Ia$\bar{3}$ indium oxide (110) on top of P2/c magnesium tungstate (110) was studied in r2SCAN+rVV10, where its work per unit area to separate the interface into two free surfaces equals 2.10 J/m^2, its shortest distance across the interface equals 1.96 Å and its dipole potential step across the interface equals -0.88 eV.

F-43m AlP(100) on P-4m2 InGaAs2(001) [zincblende (100)] was studied in r2SCAN+rVV10 with HSE06 band edges, where its valence band lineup (AlP measured from InGaAs$_2$) equals -0.66 eV and its conduction band lineup (AlP measured from InGaAs$_2$) equals 1.04 eV.